Simulation summary

Within ωB97M-V//r²SCAN+rVV10, SiMe3Cl adsorbed on hydroxylated monoclinic HfO2(001), with 7.6 bridging OH per nm² (0.95 intact molecules per nm²) (remark: not checked against measurements; at best metastable, as a reacted form is lower in r2SCAN+rVV10) is found to have an adsorption energy (negative if bound) of -0.71 eV.
Within HSE06-D3//r²SCAN+rVV10, 3-hexyne adsorbed on hydroxylated monoclinic ZrO2(-111), with 4.5 bridging OH per nm² (0.75 intact molecules per nm²) (remark: not checked against measurements) is found to have an adsorption energy (negative if bound) of -0.95 eV.
Within optB88-vdW//rev-vdW-DF2, SiCl₄ adsorbed on the Co/Si termination of CoSi₂(110) (remark: the same calculation in rev-vdW-DF2 missed its lab check) is found to have an adsorption energy (negative if bound) of -0.53 eV and a formation energy (against HCl(g), SiH4(g) and H2(g)) of -3.79 eV.
SiH(NMe2)3 adsorbed on α-quartz SiO2(0001) with 9.7 geminal silanols per nm² (0.70 intact molecules per nm²) was studied in HSE06-D3//r²SCAN+rVV10 (remark: the same calculation in r2SCAN+rVV10 missed its lab check), where its adsorption energy (negative if bound) equals -0.74 eV.
SiH₃N(CH₃)₂ adsorbed at the (011) face of PtSi with Si termination (axis convention b < a < c) was studied in r²SCAN+rVV10//rev-vdW-DF2 (remark: the same calculation in rev-vdW-DF2 missed its lab check), where its adsorption energy (negative if bound) equals -1.63 eV and its formation energy (against CH4(g), NH3(g), SiH4(g) and H2(g)) equals 0.23 eV.
Ni(acac)2 adsorbed on Al/Ni-terminated NiAl(110) (acac: acetylacetonate) was studied in r²SCAN+rVV10//rev-vdW-DF2 (remark: the same calculation in rev-vdW-DF2 missed its lab check), where its adsorption energy (negative if bound) equals -2.35 eV and its formation energy (against Ni(s), CH4(g), H2O(g) and H2(g)) equals 10.07 eV.
Within rev-vdW-DF2, H2S adsorbed on bare Ir(111) (coverage 0.98 per nm², intact) (remark: the same calculation in r2SCAN+rVV10 missed its lab check; at best metastable, as a reacted form is lower in r2SCAN+rVV10) is found to have an adsorption energy (negative if bound) of -1.07 eV.
SiH4 adsorbed on fluorinated bixbyite Y2O3(111), with 9.3 F per nm² (coverage 0.52 per nm², intact) was studied in ωB97M-V//r²SCAN+rVV10 (remark: not checked against measurements; one of several forms of this termination), where its adsorption energy (negative if bound) equals -0.39 eV.
Within HSE06-D3//r²SCAN+rVV10, GaMe3 adsorbed on bare GaAs(110) (coverage 0.74 per nm², intact) (remark: the same calculation in r2SCAN+rVV10 missed its lab check; at best metastable, as a reacted form is lower in r2SCAN+rVV10) is found to have an adsorption energy (negative if bound) of -1.14 eV.
Within r²SCAN+rVV10, benzaldehyde adsorbed on Si0.5Ge0.5(100)-(2×1), with one H on each dimer atom (0.82 intact molecules per nm²) (remark: not checked against measurements; one random arrangement of the alloy; at best metastable, as a reacted form is lower in r2SCAN+rVV10) is found to have an adsorption energy (negative if bound) of -0.44 eV.
SiMe3(NMe2) adsorbed on hydroxylated β-Ga2O3(010), with 5.8 terminal OH and 5.8 bridging OH per nm² (0.73 intact molecules per nm²) was studied in ωB97M-V//r²SCAN+rVV10 (remark: not checked against measurements), where its adsorption energy (negative if bound) equals -0.91 eV.
Within r²SCAN+rVV10, Al2Me6 adsorbed on hydroxylated α-Al2O3(0001), with 15.3 bridging OH per nm² (0.73 intact molecules per nm²) (remark: not checked against measurements; partly dissociated, with a bond stretched by over 18%) is found to have an adsorption energy (negative if bound) of -1.37 eV.
Within rev-vdW-DF2, adsorbed cyclo[CH₂CH₂CH₂CH₂CH₂] on the Al-terminated RuAl(100) surface (remark: this method missed its lab check) is found to have an adsorption energy (negative if bound) of -0.41 eV and a formation energy (against CH4(g) and H2(g)) of 3.05 eV.
Within r²SCAN+rVV10, SiMe3(NHSiMe3) adsorbed on 4H-SiC(0001), with one OH on each top Si atom (0.56 intact molecules per nm²) (remark: not checked against measurements; an idealized termination) is found to have an adsorption energy (negative if bound) of -0.57 eV.
Within r²SCAN+rVV10//rev-vdW-DF2, AlH₂Cl* on Al-terminated Al₃Ti(110) (remark: the same calculation in rev-vdW-DF2 missed its lab check) is found to have an adsorption energy (negative if bound) of -2.14 eV and a formation energy (against Al(s), HCl(g) and H2(g)) of -2.24 eV.
TiF₄/C54-TiSi₂(111) (Si-terminated, Si precoverage 8.8 nm⁻²) (slab area 1.36 × 10⁻¹⁴ cm² per cell) was studied in rev-vdW-DF2 (remark: this method missed its lab check on clean surfaces), where its adsorption energy (negative if bound) equals -0.26 eV and its change in adsorption energy from the clean surface (positive if weaker) equals -0.04 eV.